Within r2SCAN+rVV10 shifted to the HSE06 gap, C11H17NO3 [P1, No. 1] is found to have a n∞ of 1.61, an electronic dielectric constant of 2.58, a n(589 nm) of 1.62, an optical anisotropy Δn in the long-wavelength limit of 0.104, a double refraction for 589 nm light of 0.114 and a νd of 52. Sr6Se5S [C2/m, No. 12] was studied in r2SCAN+rVV10 shifted to the HSE06 gap, where its n∞ equals 2.16, its electronic dielectric constant equals 4.65, its n(589 nm) equals 2.26, its optical anisotropy Δn in the long-wavelength limit equals 0.000, its double refraction for 589 nm light equals 0.000 and its νd equals 15. Sr2SnSe3 [P-3m1, No. 164] was studied in r2SCAN+rVV10 shifted to the HSE06 gap, where its n∞ equals 2.67, its electronic dielectric constant equals 7.12, its n(589 nm) equals 2.98, its optical anisotropy Δn in the long-wavelength limit equals 0.045, its double refraction for 589 nm light equals 0.040 and its E_onset (direct absorption, α = 1/μm) equals 2.30 eV. Within r2SCAN+rVV10 shifted to the HSE06 gap, plumbous oxide [I4/m, No. 87] is found to have a n∞ of 2.33, an electronic dielectric constant of 5.45, a n(589 nm) of 2.54, an optical anisotropy Δn in the long-wavelength limit of 0.018, a double refraction for 589 nm light of 0.069 and an E_onset (direct absorption, α = 1/μm) of 2.49 eV. In experiments on PbO (phase not stated), the refractive index is 2.61 (single crystal, median index) and the size of the birefringence is 0.13. Within r2SCAN+U shifted to the HSE06 gap, K2U(PO4)2 [P-3, No. 147] is found to have a n∞ of 1.59, an electronic dielectric constant of 2.53, a n(589 nm) of 1.61, an optical anisotropy Δn in the long-wavelength limit of 0.010, a double refraction for 589 nm light of 0.010 and a νd of 53. Within r2SCAN+U shifted to the HSE06 gap, MnSb2O6Te [C2/c, No. 15] is found to have a n∞ of 2.18, an electronic dielectric constant of 4.74, a n(589 nm) of 2.25, an optical anisotropy Δn in the long-wavelength limit of 0.082, a double refraction for 589 nm light of 0.090 and a νd of 21. Within r2SCAN+rVV10 shifted to the HSE06 gap, Cs2Cd2Po2S [C2/m, No. 12] is found to have a n∞ of 2.48, an electronic dielectric constant of 6.15, a n(589 nm) of 2.92, an optical anisotropy Δn in the long-wavelength limit of 0.167, a double refraction for 589 nm light of 0.339 and an E_onset (direct absorption, α = 1/μm) of 1.90 eV. RbKMgH4 [Cmcm, No. 63] was studied in r2SCAN shifted to the HSE06 gap, where its n∞ equals 1.71, its electronic dielectric constant equals 2.93, its n(589 nm) equals 1.76, its optical anisotropy Δn in the long-wavelength limit equals 0.003, its double refraction for 589 nm light equals 0.002 and its νd equals 23. CsCaTbBr6 [P-31c] was studied in r2SCAN+rVV10 shifted to the HSE06 gap, where its n∞ equals 1.70, its electronic dielectric constant equals 2.89, its n(589 nm) equals 1.73, its optical anisotropy Δn in the long-wavelength limit equals 0.002, its double refraction for 589 nm light equals 0.002 and its νd equals 33. TlCd2F5 [Cmcm, No. 63] was studied in r2SCAN shifted to the HSE06 gap, where its n∞ equals 1.66, its electronic dielectric constant equals 2.77, its n(589 nm) equals 1.69, its optical anisotropy Δn in the long-wavelength limit equals 0.018, its double refraction for 589 nm light equals 0.023 and its νd equals 32. CeTaO4Br [C2/m, No. 12] was studied in r2SCAN shifted to the HSE06 gap, where its n∞ equals 2.22, its electronic dielectric constant equals 4.91, its n(589 nm) equals 2.62, its optical anisotropy Δn in the long-wavelength limit equals 0.263, its double refraction for 589 nm light equals 1.007 and its E_onset (direct absorption, α = 1/μm) equals 1.87 eV. Within r2SCAN+rVV10 shifted to the HSE06 gap, Pb(XeF2)3(AsF6)2 [C2/m, No. 12] is found to have a n∞ of 1.64, an electronic dielectric constant of 2.68, a n(589 nm) of 1.67, an optical anisotropy Δn in the long-wavelength limit of 0.111, a double refraction for 589 nm light of 0.121 and a νd of 29. Within r2SCAN+rVV10 shifted to the HSE06 gap, KAgYCl6 [C2] is found to have a n∞ of 1.82, an electronic dielectric constant of 3.33, a n(589 nm) of 1.90, an optical anisotropy Δn in the long-wavelength limit of 0.234, a double refraction for 589 nm light of 0.494 and an E_onset (direct absorption, α = 1/μm) of 1.73 eV. Within r2SCAN shifted to the HSE06 gap, SrBi2O6 [P63/mcm] is found to have a n∞ of 2.00, an electronic dielectric constant of 3.99, a n(589 nm) of 2.08, an optical anisotropy Δn in the long-wavelength limit of 0.066, a double refraction for 589 nm light of 0.064 and a νd of 14. AlH2P3O10 [P21/c] was studied in r2SCAN shifted to the HSE06 gap, where its n∞ equals 1.55, its electronic dielectric constant equals 2.40, its n(589 nm) equals 1.56, its optical anisotropy Δn in the long-wavelength limit equals 0.014, its double refraction for 589 nm light equals 0.014 and its νd equals 93. Within r2SCAN shifted to the HSE06 gap, Li2PuF8 [C2/m, No. 12] is found to have a n∞ of 1.75, an electronic dielectric constant of 3.06, a n(589 nm) of 1.81, an optical anisotropy Δn in the long-wavelength limit of 0.060, a double refraction for 589 nm light of 0.064 and an E_onset (direct absorption, α = 1/μm) of 2.99 eV.